DFT results

BaCeS3 [Pnma] / r²SCAN+rVV10 / volume: 28.2 Å3/atom
CH3CsN2O [P212121] / r²SCAN+rVV10 / second-order elastic constant C44: 12.4 GPa / second-order elastic constant C55: 12.8 GPa / second-order elastic constant C66: 8.4 GPa
Sr4La2Bi3O2 [I4/mmm] / r²SCAN+rVV10 / DOS at EF: 0.38 per eV per atom
K2GeSeS2 [P-1] / r²SCAN+rVV10 / energy spacing of the two uppermost valence bands: 0.00 eV
AsBiGaO6 [P-31c] / DFT (r2SCAN) / G: 88.3 GPa / Young's modulus (Y): 225 GPa / transverse contraction ratio: 0.28 / ρ: 7.27 g cm⁻³ / incompressibility K: 164 GPa / AU: 0.39
SbSc2 [P4/nmm] / DFT (r2SCAN) / mean interband ε″ (800–2500 nm): 20
Ag2Br8RuTl [P2/m] / hybrid DFT (HSE06) / calculated band gap: 0.98 eV
AgO8S2Sn [R-3] / DFT (r2SCAN) / volume: 12.6 Å3/atom
Mn2RhIr [I4/mmm] / DFT (r2SCAN) / ⟨q_Bader⟩(Mn): 0.80 e / ⟨q_Bader⟩(Rh): -0.58 e / ⟨q_Bader⟩(Ir): -1.02 e
NiRhB [C2/m] / DFT (r2SCAN) / second-order elastic constant C44: 125 GPa / second-order elastic constant C55: 98.1 GPa / second-order elastic constant C66: 107 GPa / second-order elastic constant C15: -23.3 GPa / second-order elastic constant C25: 0.5 GPa / second-order elastic constant C35: 38.9 GPa
AuHg3Br [R-3m] / r²SCAN+rVV10 / free-carrier plasma frequency: 4.20 eV / root-mean-square Fermi velocity: 11.0 ×10⁵ m/s / ρ0λ product: 31.1 ×10⁻¹⁶ Ω m² / minimum unscreened plasma frequency: 3.80 eV / maximum plasma frequency: 4.90 eV / product of resistivity and electron mean free path along the most favourable axis: 22.3 ×10⁻¹⁶ Ω m²
beta-RuP4 [P-1] / GW (G0W0 from r²SCAN) / calculated band gap: 1.63 eV [experiment: band gap = 0.64 eV (h, triclinic, powder, 400 to 550 K, thermal gap, twice the resistivity activation energy, resistivity vs temperature)]
Rb3Ca2PbF9 [P-3m1] / r²SCAN shifted to the HSE06 gap / static refractive index n(0): 1.51 / optical dielectric constant: 2.27 / real refractive index (589 nm): 1.52 / birefringence in the long-wavelength limit: 0.000 / Δn at 589 nm: 0.000 / Abbe number Vd: 55
C6H8N2NiO4S [Cmcm] / r²SCAN+rVV10 / me*: 32.00 m_e
V6Zn7 [R-3m] / DFT (r2SCAN) / volume: 13.7 Å3/atom
La2GaAl2Ge [P-6m2] / DFT (r2SCAN) / volume: 24.1 Å3/atom
Ca5Rh2Zn5 [C2/m] / DFT (r2SCAN) / closest Rh–Zn contact distance: 2.47 Å / shortest Zn–Zn distance: 2.72 Å / closest Ca–Zn contact distance: 2.99 Å / closest Ca–Rh contact distance: 3.00 Å
AlCMnV [P-3m1] / DFT (r2SCAN) / magnetic moment per atom: 0.60 Bohr magnetons per atom
Ba2CoO4 [Pnma] / r²SCAN+U / barium 5p occupation number per atom: 5.9 / DOS-weighted average of E − E_VBM over occupied Ba 5p states: -10.89 eV / cobalt 3d occupation number per atom: 6.7 / DOS-weighted average of E − E_VBM over occupied Co 3d states: -4.92 eV / oxygen 2p occupation number per atom: 5.2 / DOS-weighted average of E − E_VBM over occupied O 2p states: -1.88 eV
Fe2PtCu [I4/mmm] / DFT (r2SCAN) / shortest Fe–Fe distance: 2.59 Å / closest Pt–Cu contact distance: 2.59 Å
AsPd8Zn2 [Immm] / DFT (r2SCAN) / lightness in the CIE L*a*b* color space: 82 / CIE 1976 a* coordinate: 0.00 / CIELAB b*: 5 / C*ab: 5
B9Rb4S9 [P-1] / r²SCAN+SOC / spin splitting of the valence band: 0.00 meV / linear spin-splitting coefficient for holes: 0.00 eV Å / SOC-induced conduction-band spin splitting: 0.00 meV / spin-splitting coefficient α for conduction electrons: 0.00 eV Å
ordered Sn0.75Ge0.25Br2 [R-3m] / r²SCAN+rVV10 / conduction-band density-of-states effective mass: 0.56 m_e / CB effective density of states at 300 K: 1.1e+19 cm⁻³ / energy of the next conduction band above the lowest one: 0.89 eV / effective mass of a hole (m*h): 1.7 m_e / hole DOS mass mdh: 5.3 m_e / hole effective density of states (Nv) at 300 K: 3.1e+20 cm⁻³
CrNp2Te6Tl3 [C2/m] / r²SCAN+rVV10 / formation energy: -0.77 eV/atom